Relaxed structures from a DFT study of a Si vacancy near the interface of pseudomorphic Ge on Si(001)

They can include metastable forms and reference structures, such as a clean host or a free molecule. Learned potentials proposed many of the starting structures, and made any amorphous part.

A periodic cell (Ge120Si119, charge -3, net moment 1 μB), relaxed in HSE06:
239
Lattice="12.174 0 0 0 12.174 0 0 0 33.8162" pbc="T T T"
Ge 7.905 0.607 0.695
Ge 11.558 1.824 0.695
Ge 3.036 3.043 0.696
Ge 6.688 4.26 0.696
Ge 10.34 5.478 0.695
Ge 1.818 6.696 0.696
Ge 5.47 7.912 0.696
Ge 9.122 9.129 0.696
Ge 0.601 10.347 0.695
Ge 4.253 11.563 0.697
Ge 3.643 1.215 2.164
Ge 7.296 2.433 2.165
Ge 10.948 3.65 2.163
Ge 2.426 4.869 2.165
Ge 6.078 6.086 2.165
Ge 9.731 7.303 2.166
Ge 1.209 8.521 2.166
Ge 4.861 9.737 2.168
Ge 8.511 10.954 2.166
Ge 12.165 12.172 2.166
Ge 1.818 0.606 3.628
Ge 5.47 1.823 3.627
Ge 9.124 3.04 3.627
Ge 0.599 4.259 3.627
Ge 4.252 5.477 3.628
Ge 7.904 6.694 3.628
Ge 11.558 7.912 3.63
Ge 3.034 9.127 3.631
Ge 6.686 10.346 3.631
Ge 10.338 11.562 3.628
Ge 9.729 1.213 5.093
Ge 1.206 2.431 5.091
Ge 4.861 3.65 5.091
Ge 8.515 4.866 5.091
Ge 12.167 6.085 5.093
Ge 3.641 7.299 5.098
Ge 7.295 8.518 5.096
Ge 10.947 9.737 5.096
Ge 2.426 10.955 5.096
Ge 6.077 12.173 5.096
Ge 7.903 0.607 6.561
Ge 11.556 1.818 6.557
Ge 3.033 3.042 6.554
Ge 6.689 4.255 6.553
Ge 10.34 5.478 6.556
Ge 1.817 6.689 6.565
Ge 5.469 7.909 6.561
Ge 9.12 9.127 6.562
Ge 0.6 10.345 6.561
Ge 4.251 11.563 6.563
Ge 3.638 1.219 8.024
Ge 7.297 2.435 8.027
Ge 10.947 3.648 8.016
Ge 2.421 4.857 8.031
Ge 6.081 6.077 8.02
Ge 9.732 7.301 8.027
Ge 1.206 8.517 8.026
Ge 4.86 9.735 8.027
Ge 8.514 10.955 8.027
Ge 12.163 12.169 8.029
Ge 1.817 0.603 9.494
Ge 5.465 1.827 9.488
Ge 9.125 3.053 9.488
Ge 0.593 4.235 9.494
Ge 4.255 5.47 9.485
Ge 7.902 6.692 9.489
Ge 11.556 7.913 9.495
Ge 3.033 9.128 9.492
Ge 6.686 10.344 9.491
Ge 10.338 11.557 9.495
Ge 9.728 1.224 10.945
Ge 12.167 6.069 10.942
Ge 3.647 7.295 10.947
Ge 6.072 0 10.951
Ge 1.183 2.406 10.978
Ge 4.859 3.65 10.964
Ge 8.529 4.88 10.965
Ge 7.308 8.521 10.956
Ge 10.947 9.735 10.969
Ge 2.413 10.948 10.961
Ge 7.903 0.607 12.404
Ge 3.025 3.029 12.421
Ge 6.694 4.27 12.423
Ge 10.351 5.511 12.438
Ge 1.818 6.687 12.4
Ge 5.471 7.917 12.411
Ge 9.118 9.131 12.44
Ge 0.601 10.335 12.444
Ge 4.25 11.553 12.416
Ge 11.537 1.765 12.458
Ge 3.599 1.188 13.886
Ge 7.293 2.429 13.875
Ge 10.949 3.647 13.866
Ge 2.427 4.869 13.874
Ge 6.12 6.113 13.887
Ge 9.875 7.372 13.933
Ge 1.129 8.457 13.885
Ge 4.862 9.732 13.89
Ge 8.593 11.009 13.888
Ge 12.009 12.07 13.963
Ge 1.732 0.568 15.321
Ge 5.449 1.805 15.325
Ge 9.138 2.998 15.342
Ge 0.583 4.308 15.343
Ge 4.27 5.497 15.324
Ge 7.987 6.737 15.319
Ge 2.989 9.122 15.297
Ge 6.731 10.35 15.301
Ge 11.499 8.345 15.546
Ge 10.363 11.105 15.593
Ge 9.732 1.08 16.721
Ge 12.167 6.233 16.715
Ge 1.169 2.43 16.777
Ge 4.862 3.652 16.779
Ge 8.555 4.878 16.775
Ge 3.704 7.345 16.787
Ge 7.537 8.614 16.805
Ge 2.208 10.869 16.793
Ge 6.024 12.133 16.788
Si 5.599 7.962 18.146
Si 9.539 9.36 18.087
Ge 0.134 10.125 18.1
Si 4.133 11.515 18.149
Si 7.887 0.606 18.176
Si 11.503 1.8 18.174
Si 3.019 3.03 18.169
Si 6.707 4.272 18.167
Si 10.391 5.529 18.168
Si 1.841 6.701 18.175
Si 3.619 1.192 19.512
Si 7.291 2.438 19.518
Si 10.948 3.665 19.506
Si 2.437 4.867 19.516
Si 6.111 6.113 19.51
Si 9.786 7.404 19.47
Si 1.202 8.503 19.545
Si 4.867 9.738 19.512
Si 8.544 10.96 19.519
Si 12.113 12.128 19.506
Si 7.954 6.739 20.837
Si 1.783 0.582 20.853
Si 5.458 1.82 20.866
Si 9.124 3.057 20.874
Si 0.603 4.256 20.875
Si 4.27 5.488 20.864
Si 11.576 7.884 20.914
Si 3.041 9.122 20.871
Si 6.7 10.357 20.861
Si 10.321 11.601 20.917
Si 6.084 0.003 22.229
Si 1.206 2.42 22.222
Si 4.864 3.655 22.224
Si 8.524 4.898 22.214
Si 3.649 7.302 22.235
Si 7.301 8.53 22.223
Si 10.952 9.743 22.233
Si 2.429 10.952 22.226
Si 9.723 1.245 22.263
Si 12.169 6.065 22.262
Si 7.898 0.62 23.604
Si 11.561 1.835 23.604
Si 3.034 3.043 23.582
Si 6.695 4.272 23.576
Si 10.338 5.47 23.606
Si 1.826 6.69 23.6
Si 5.479 7.911 23.588
Si 9.125 9.136 23.59
Si 0.605 10.346 23.592
Si 4.255 11.569 23.585
Si 3.646 1.22 24.947
Si 6.084 6.087 24.949
Si 4.865 9.741 24.943
Si 12.17 0 24.952
Si 7.293 2.448 24.952
Si 10.949 3.652 24.968
Si 2.432 4.864 24.953
Si 9.731 7.307 24.952
Si 1.213 8.521 24.952
Si 8.514 10.96 24.952
Si 1.821 0.612 26.31
Si 5.469 1.833 26.309
Si 9.121 3.041 26.318
Si 0.605 4.265 26.317
Si 4.258 5.476 26.31
Si 7.908 6.694 26.312
Si 11.559 7.914 26.311
Si 3.041 9.131 26.308
Si 6.688 10.35 26.308
Si 10.343 11.566 26.311
Si 6.08 0.003 27.667
Si 9.731 1.215 27.673
Si 1.211 2.435 27.673
Si 4.862 3.654 27.674
Si 8.516 4.87 27.674
Si 12.168 6.09 27.673
Si 3.647 7.304 27.668
Si 7.296 8.522 27.668
Si 10.95 9.74 27.669
Si 2.431 10.958 27.667
Si 7.905 0.606 29.031
Si 11.558 1.826 29.03
Si 3.036 3.045 29.032
Si 6.689 4.26 29.032
Si 10.342 5.478 29.031
Si 1.821 6.698 29.03
Si 5.472 7.913 29.029
Si 9.123 9.13 29.027
Si 0.604 10.349 29.027
Si 4.255 11.567 29.028
Si 12.167 -0.001 30.389
Si 3.645 1.217 30.389
Si 7.298 2.433 30.39
Si 10.95 3.652 30.392
Si 2.427 4.871 30.39
Si 6.08 6.087 30.39
Si 9.732 7.305 30.39
Si 1.211 8.524 30.389
Si 4.863 9.74 30.387
Si 8.514 10.954 30.39
Si 1.819 0.608 31.75
Si 11.558 7.914 31.75
Si 3.037 9.131 31.749
Si 6.688 10.346 31.75
Si 10.341 11.564 31.749
Si 5.471 1.825 31.75
Si 9.123 3.043 31.751
Si 0.601 4.261 31.751
Si 4.253 5.478 31.75
Si 7.906 6.695 31.75
Si 9.732 1.216 33.104
Si 1.21 2.434 33.104
Si 4.862 3.651 33.105
Si 8.513 4.869 33.104
Si 12.166 6.087 33.104
Si 3.644 7.304 33.104
Si 7.296 8.521 33.105
Si 10.948 9.738 33.104
Si 2.428 10.956 33.105
Si 6.079 12.172 33.105

A periodic cell (Ge240Si239), relaxed in HSE06:
479
Lattice="12.174 12.174 0 -12.174 12.174 0 0 0 33.8162" pbc="T T T"
Ge -0.609 1.827 0.7
Ge 3.043 3.045 0.702
Ge -1.826 5.479 0.701
Ge 1.826 6.697 0.702
Ge -6.696 7.913 0.701
Ge 5.477 7.915 0.702
Ge -3.043 9.13 0.7
Ge 9.129 9.132 0.702
Ge 0.608 10.348 0.701
Ge -7.913 11.565 0.702
Ge 4.259 11.566 0.7
Ge -4.261 12.782 0.702
Ge 7.912 12.783 0.701
Ge -0.61 13.999 0.702
Ge 3.042 15.217 0.701
Ge -5.479 16.435 0.701
Ge 6.695 16.435 0.701
Ge -1.827 17.652 0.702
Ge 1.825 18.87 0.7
Ge 0.608 22.522 0.702
Ge -0.001 0.001 2.167
Ge -1.217 3.653 2.165
Ge 2.435 4.871 2.167
Ge -6.087 6.087 2.166
Ge 6.086 6.088 2.166
Ge -2.434 7.305 2.166
Ge 1.218 8.523 2.167
Ge -7.304 9.739 2.168
Ge 4.868 9.741 2.166
Ge -3.652 10.955 2.166
Ge 8.52 10.958 2.168
Ge -0.002 12.173 2.167
Ge -8.522 13.392 2.167
Ge 3.65 13.391 2.166
Ge -4.87 14.609 2.166
Ge 7.303 14.609 2.166
Ge -1.219 15.825 2.167
Ge 2.432 17.043 2.165
Ge -2.436 19.479 2.167
Ge 1.217 20.696 2.167
Ge -3.043 3.044 3.624
Ge 0.608 4.264 3.628
Ge 4.261 5.48 3.628
Ge -4.26 6.697 3.626
Ge -0.608 7.915 3.628
Ge -9.131 9.13 3.627
Ge 3.043 9.133 3.628
Ge -5.477 10.348 3.628
Ge 6.693 10.349 3.628
Ge -1.827 11.563 3.628
Ge 10.347 11.566 3.627
Ge -10.349 12.784 3.628
Ge 1.824 12.782 3.628
Ge -6.695 14.001 3.627
Ge 5.476 13.999 3.626
Ge -3.044 15.216 3.628
Ge 0.608 16.433 3.628
Ge 4.259 17.652 3.624
Ge -4.263 18.87 3.627
Ge -0.609 20.086 3.628
Ge 1.216 2.438 5.089
Ge -3.65 4.87 5.086
Ge 0 6.09 5.091
Ge 3.652 7.308 5.089
Ge -4.867 8.522 5.091
Ge 7.301 8.521 5.089
Ge -1.216 9.739 5.092
Ge -9.739 10.958 5.089
Ge 2.432 10.957 5.092
Ge -6.085 12.175 5.089
Ge 6.083 12.174 5.09
Ge -2.436 13.388 5.089
Ge 9.737 13.393 5.088
Ge 1.216 14.606 5.091
Ge -7.305 15.827 5.088
Ge 4.866 15.826 5.086
Ge -3.653 17.044 5.088
Ge 0 18.258 5.089
Ge 3.653 19.477 5.088
Ge -1.218 21.913 5.089
Ge -0.612 1.831 6.549
Ge 9.127 9.129 6.549
Ge -7.911 11.567 6.549
Ge 6.695 16.435 6.543
Ge 1.828 18.865 6.549
Ge 3.043 3.047 6.55
Ge -1.829 5.484 6.553
Ge 1.826 6.703 6.552
Ge -6.694 7.912 6.55
Ge 5.477 7.913 6.556
Ge -3.042 9.131 6.556
Ge 0.608 10.348 6.558
Ge 4.258 11.565 6.556
Ge -4.261 12.783 6.556
Ge 7.91 12.784 6.55
Ge -0.61 13.994 6.552
Ge 3.044 15.213 6.553
Ge -5.479 16.435 6.551
Ge -1.827 17.649 6.55
Ge 0.608 22.522 6.551
Ge -0.002 0.004 8.008
Ge -1.221 3.658 8.013
Ge 2.438 4.877 8.01
Ge -6.081 6.084 8.009
Ge 6.084 6.084 8.016
Ge -2.436 7.306 8.022
Ge 1.215 8.523 8.022
Ge -7.302 9.74 8.009
Ge 4.863 9.739 8.019
Ge -3.647 10.958 8.019
Ge 8.518 10.957 8.009
Ge 0.001 12.174 8.022
Ge -8.52 13.395 8.009
Ge 3.652 13.39 8.022
Ge -4.868 14.613 8.016
Ge 7.297 14.612 8.009
Ge -1.222 15.819 8.01
Ge 2.437 17.039 8.013
Ge -2.438 19.476 8.009
Ge 1.218 20.692 8.008
Ge -3.056 3.056 9.469
Ge 0.609 4.274 9.467
Ge 4.26 5.477 9.484
Ge -4.265 6.698 9.484
Ge -0.611 7.917 9.488
Ge -9.128 9.127 9.467
Ge 3.041 9.128 9.489
Ge -5.476 10.345 9.476
Ge 6.692 10.351 9.476
Ge -1.825 11.569 9.489
Ge 10.344 11.569 9.467
Ge -10.347 12.786 9.467
Ge 1.827 12.78 9.488
Ge -6.696 14.006 9.476
Ge 5.481 13.998 9.484
Ge -3.044 15.22 9.484
Ge 0.607 16.422 9.467
Ge 4.272 17.64 9.469
Ge -4.262 18.864 9.476
Ge -0.611 20.085 9.467
Ge 1.225 2.449 10.919
Ge -3.659 4.873 10.95
Ge 0 6.088 10.947
Ge -4.877 8.524 10.948
Ge 7.296 8.519 10.928
Ge -9.744 10.954 10.923
Ge -6.08 12.178 10.928
Ge 6.093 12.173 10.948
Ge 9.726 13.401 10.919
Ge 1.216 14.609 10.947
Ge -7.305 15.825 10.949
Ge 4.875 15.824 10.95
Ge -3.653 17.045 10.949
Ge -0.009 18.247 10.919
Ge 3.664 19.469 10.919
Ge -1.213 21.916 10.923
Ge 3.65 7.299 10.952
Ge -1.22 9.742 10.954
Ge 2.436 10.954 10.954
Ge -2.433 13.398 10.952
Ge -0.617 1.857 12.355
Ge 3.037 3.036 12.408
Ge -1.829 5.48 12.409
Ge 1.825 6.685 12.419
Ge -6.709 7.909 12.41
Ge 5.482 7.913 12.408
Ge -3.053 9.132 12.414
Ge 9.128 9.134 12.377
Ge 0.608 10.348 12.419
Ge -7.912 11.563 12.377
Ge 4.269 11.565 12.414
Ge -4.266 12.784 12.408
Ge 7.925 12.787 12.41
Ge -0.609 14.012 12.419
Ge 3.045 15.216 12.409
Ge -5.479 16.435 12.415
Ge 6.695 16.435 12.425
Ge -1.821 17.661 12.408
Ge 1.833 18.84 12.355
Ge 0.608 22.522 12.39
Ge -0.012 0.04 13.804
Ge 1.228 20.657 13.804
Ge -1.213 3.649 13.865
Ge 2.436 4.854 13.883
Ge -2.437 7.304 13.874
Ge 1.224 8.517 13.877
Ge 4.888 9.74 13.875
Ge -7.324 9.75 13.854
Ge 8.54 10.946 13.854
Ge -3.672 10.957 13.875
Ge -0.008 12.179 13.877
Ge -8.526 13.367 13.853
Ge 3.653 13.393 13.874
Ge -4.882 14.602 13.876
Ge 7.317 14.605 13.885
Ge -1.22 15.842 13.883
Ge 2.429 17.048 13.865
Ge -6.076 18.269 13.876
Ge 6.073 18.265 13.885
Ge -2.432 19.504 13.853
Ge -3.016 3.018 15.346
Ge 0.611 4.222 15.345
Ge 4.271 5.478 15.333
Ge -4.26 6.685 15.337
Ge -0.604 7.898 15.335
Ge 3.056 9.138 15.333
Ge -5.508 10.338 15.332
Ge 6.724 10.359 15.332
Ge 10.393 11.542 15.299
Ge -1.84 11.558 15.333
Ge -10.366 12.733 15.3
Ge 1.82 12.799 15.335
Ge -6.72 13.982 15.331
Ge 5.476 14.011 15.337
Ge -3.055 15.219 15.333
Ge 0.605 16.475 15.345
Ge 4.232 17.679 15.346
Ge -4.238 18.888 15.331
Ge -0.592 20.138 15.301
Ge 2.997 21.328 15.299
Ge 1.214 2.365 16.799
Ge -3.635 4.852 16.796
Ge 0.029 6.068 16.795
Ge 3.717 7.326 16.794
Ge -4.885 8.512 16.797
Ge 7.467 8.583 16.797
Ge -1.221 9.728 16.794
Ge -10.182 10.806 16.784
Ge 2.437 10.969 16.794
Ge -6.252 12.114 16.797
Ge 6.101 12.185 16.797
Ge 9.786 13.343 16.799
Ge -2.502 13.371 16.794
Ge 1.187 14.629 16.795
Ge -7.311 15.816 16.797
Ge 4.851 15.844 16.796
Ge -3.647 17.054 16.797
Ge 0.001 18.332 16.799
Ge 3.603 19.528 16.799
Ge -0.776 22.065 16.785
Si -0.513 1.546 18.235
Si -1.779 5.382 18.2
Si 1.868 6.698 18.191
Si -6.724 7.92 18.197
Si 5.575 7.961 18.184
Si -3.042 9.089 18.194
Si 0.608 10.348 18.193
Si -8.177 11.475 18.165
Si 4.258 11.608 18.194
Si -4.359 12.736 18.184
Si 7.94 12.776 18.197
Si -0.652 13.999 18.191
Si -9.14 15.191 18.195
Si 2.995 15.315 18.2
Si -5.479 16.435 18.192
Si 6.695 16.435 18.195
Si -1.818 17.68 18.195
Si 1.729 19.151 18.235
Si -2.781 21.396 18.165
Si -1.159 3.492 19.529
Si 2.445 4.857 19.54
Si 6.106 6.105 19.538
Si -2.415 7.242 19.537
Si 1.229 8.519 19.539
Si -7.367 9.741 19.544
Si 4.889 9.768 19.537
Si -3.673 10.929 19.537
Si 8.583 10.956 19.544
Si -0.013 12.178 19.539
Si -8.567 13.348 19.544
Si 3.631 13.455 19.537
Si -4.89 14.592 19.538
Si 7.313 14.605 19.541
Si -1.229 15.84 19.54
Si 2.375 17.205 19.529
Si 6.077 18.266 19.541
Si -2.391 19.523 19.544
Si 1.074 21.125 19.594
Si 0.142 23.919 19.593
Si 0.617 4.228 20.893
Si 4.271 5.482 20.891
Si -4.26 6.684 20.894
Si -0.602 7.898 20.892
Si 3.058 9.135 20.89
Si -5.512 10.346 20.886
Si 6.728 10.351 20.886
Si 10.387 11.53 20.937
Si -1.842 11.561 20.89
Si -10.357 12.728 20.936
Si 1.818 12.799 20.892
Si -6.719 13.974 20.886
Si 5.476 14.013 20.894
Si -3.055 15.215 20.891
Si 9.151 15.192 20.894
Si 0.599 16.468 20.893
Si 4.239 17.678 20.894
Si -4.239 18.896 20.886
Si -0.601 20.142 20.936
Si 3.003 21.34 20.938
Si -3.643 4.856 22.245
Si -0.001 6.066 22.245
Si -4.882 8.519 22.241
Si -1.222 9.732 22.242
Si 2.438 10.965 22.242
Si 6.098 12.178 22.241
Si 1.217 14.63 22.245
Si -7.308 15.816 22.241
Si 4.859 15.84 22.245
Si -3.65 17.054 22.241
Si 1.21 2.412 22.262
Si 3.653 7.304 22.25
Si 7.304 8.527 22.261
Si -9.705 10.967 22.336
Si -6.088 12.17 22.261
Si -2.437 13.393 22.25
Si 9.762 13.381 22.263
Si 0.005 18.285 22.262
Si 3.628 19.489 22.263
Si -1.253 21.903 22.336
Si -0.607 1.826 23.632
Si -1.827 5.474 23.609
Si 1.824 6.687 23.603
Si -6.704 7.918 23.609
Si 5.475 7.912 23.611
Si -3.052 9.131 23.6
Si 0.608 10.348 23.597
Si 4.268 11.566 23.6
Si -4.259 12.784 23.611
Si 7.92 12.778 23.609
Si -0.608 14.01 23.603
Si -9.128 15.207 23.608
Si 3.043 15.222 23.61
Si -5.479 16.435 23.597
Si 6.695 16.435 23.601
Si -1.83 17.664 23.609
Si 1.823 18.87 23.633
Si 0.608 22.522 23.646
Si 9.1 9.123 23.664
Si -7.884 11.574 23.664
Si -0.001 0.003 24.993
Si -1.22 3.656 24.978
Si 2.434 4.863 24.964
Si -6.088 6.088 24.962
Si 6.083 6.082 24.965
Si -2.44 7.305 24.96
Si 1.214 8.519 24.957
Si -7.29 9.733 24.993
Si 4.867 9.741 24.966
Si -3.651 10.956 24.966
Si 8.506 10.964 24.993
Si 0.002 12.177 24.957
Si -8.513 13.403 24.992
Si 3.656 13.392 24.961
Si -4.868 14.614 24.965
Si 7.304 14.609 24.961
Si -1.218 15.834 24.964
Si 2.436 17.041 24.978
Si -2.445 19.467 24.992
Si 1.217 20.694 24.993
Si 0.61 4.262 26.329
Si 4.258 5.476 26.324
Si -4.263 6.697 26.323
Si -0.612 7.914 26.318
Si -9.126 9.129 26.341
Si 3.038 9.129 26.319
Si -5.466 10.346 26.339
Si 6.682 10.351 26.339
Si -1.822 11.567 26.319
Si 10.342 11.568 26.341
Si -10.344 12.787 26.341
Si 1.828 12.782 26.318
Si -6.686 14.012 26.338
Si 5.479 14 26.323
Si -3.043 15.221 26.324
Si 9.125 15.219 26.328
Si 0.606 16.434 26.329
Si 4.265 17.652 26.328
Si -4.272 18.859 26.338
Si -0.614 20.083 26.341
Si 1.217 2.439 27.693
Si -3.655 4.872 27.684
Si -0.001 6.091 27.681
Si 3.65 7.304 27.679
Si -4.863 8.518 27.691
Si 7.298 8.52 27.688
Si -1.216 9.74 27.679
Si -9.736 10.958 27.694
Si 2.432 10.956 27.679
Si -6.082 12.177 27.688
Si 6.079 12.178 27.691
Si -2.434 13.392 27.679
Si 9.734 13.396 27.692
Si 1.217 14.606 27.681
Si -7.302 15.833 27.693
Si 4.871 15.825 27.684
Si -3.656 17.038 27.693
Si -0.001 18.257 27.693
Si 3.656 19.475 27.692
Si -1.222 21.913 27.694
Si -0.611 1.829 29.047
Si 3.044 3.046 29.047
Si -1.827 5.479 29.04
Si 1.825 6.698 29.04
Si -6.692 7.912 29.046
Si 5.473 7.912 29.043
Si -3.038 9.13 29.044
Si 9.125 9.129 29.047
Si 0.608 10.348 29.038
Si -7.909 11.567 29.047
Si 4.253 11.567 29.044
Si -4.257 12.784 29.044
Si 7.908 12.784 29.047
Si -0.609 13.999 29.04
Si 3.043 15.217 29.04
Si 6.695 16.435 29.043
Si -1.828 17.65 29.047
Si 1.827 18.868 29.047
Si 0.608 22.522 29.047
Si -5.479 16.435 29.052
Si -0.001 0.001 30.403
Si -1.219 3.655 30.402
Si 2.434 4.873 30.401
Si -6.086 6.086 30.403
Si 6.085 6.09 30.404
Si -2.432 7.304 30.401
Si 1.217 8.523 30.398
Si -7.302 9.739 30.402
Si 4.866 9.74 30.4
Si -3.65 10.956 30.4
Si 8.518 10.957 30.402
Si -0.001 12.173 30.398
Si -8.521 13.393 30.403
Si 3.648 13.393 30.401
Si -4.87 14.607 30.404
Si 7.302 14.611 30.403
Si -1.218 15.823 30.401
Si 2.435 17.041 30.402
Si -2.437 19.478 30.403
Si 1.217 20.695 30.403
Si -3.044 3.045 31.76
Si 0.608 4.263 31.759
Si 4.259 5.48 31.761
Si -4.259 6.695 31.759
Si -0.607 7.913 31.759
Si -9.13 9.131 31.76
Si 3.041 9.132 31.759
Si -5.476 10.348 31.759
Si 6.692 10.348 31.759
Si -1.825 11.565 31.759
Si 10.346 11.566 31.76
Si -10.348 12.783 31.76
Si 1.823 12.784 31.759
Si -6.696 13.999 31.762
Si 5.475 14.001 31.759
Si -3.043 15.217 31.761
Si 0.608 16.434 31.759
Si 4.26 17.652 31.76
Si -4.262 18.871 31.762
Si -0.61 20.087 31.76
Si 1.217 2.436 33.112
Si -3.652 4.87 33.113
Si 0.001 6.088 33.113
Si 3.651 7.306 33.112
Si -4.869 8.521 33.111
Si 7.303 8.524 33.114
Si -1.217 9.739 33.111
Si -9.74 10.957 33.113
Si 2.433 10.958 33.111
Si -6.087 12.173 33.114
Si 6.085 12.175 33.111
Si -2.435 13.39 33.112
Si 9.738 13.392 33.112
Si 1.215 14.608 33.113
Si -7.305 15.827 33.113
Si 4.868 15.826 33.113
Si -3.653 17.044 33.113
Si -0.001 18.261 33.112
Si 3.652 19.478 33.112
Si -1.218 21.914 33.113
